r²SCAN + spin-orbit coupling gives C30H20Cl2 (P-1) a band gap E<sub>g</sub> including spin-orbit coupling (r2SCAN) of 1.71 eV.
HSE06 hybrid DFT gives MnSO<sub>4</sub>F (P-1, #2) a calculated E<sub>g</sub> (direct) of 3.00 eV.
r2SCAN meta-GGA gives LaYAgAu (F-43m) a bulk modulus B<sub>0</sub> of 73 GPa.
r2SCAN meta-GGA predicts that TaFe2Ru (F-43m) has an ε<sub>1</sub> at 633 nm of 2.5 and an Im(ε) at 633 nm of 26.